Crystal & Space group & Theory & DOS(E$_{F}$) [per eV per atom] \\
\hline
Ge$_{2}$Ni$_{2}$Np & I4/mmm & DFT (r2SCAN) & 0.73 \\